First-principles data

1. ordered PbHf$_{0.5}$Ti$_{0.5}$O$_3$ in R3m: PBE electron effective mass m* 1.18 m_e
2. Sr2Rb2Cl3I3 in Pmmm: LAK electron effective mass m* 0.41 m_e
3. ScInAl2N4 in Pm, +2.4% uniaxial strain along [010]: PBE electron effective mass m* 0.25 m_e
4. ordered Sc$_{0.5}$Al$_{0.5}$N in Cm, uniaxial strain ε = +3% along [001]: PW91 electron effective mass m* 1.43 m_e
5. Ga$_2$S$_2$Te in I4$_1$md, +2.4% isotropic strain within the (001) plane: LDA (remark: doubtful) electron effective mass m* 0.41 m_e
6. SiO$_2$ in P6$_4$22, -1.2% isotropic strain within the (11$\bar{2}$0) plane: PBE electron effective mass m* 0.78 m_e; vs measured: SiO2 (amorphous): electron mass = 0.5 m_e (film, tunnelling effective mass, thermally grown thin oxide, Fowler-Nordheim tunnelling)
7. 27R-SiC in R3m, +0.5% biaxial strain in the (0001) plane: PBEsol electron effective mass m* 0.39 m_e; vs measured: unstrained SiC (α, wurtzite, P63mc): electron mass = 0.6 m_e
8. ordered AlAs$_{0.25}$Sb$_{0.75}$ in Cm, +1.5% isotropic strain within the (010) plane: GLLB-SC (remark: doubtful) electron effective mass m* 0.14 m_e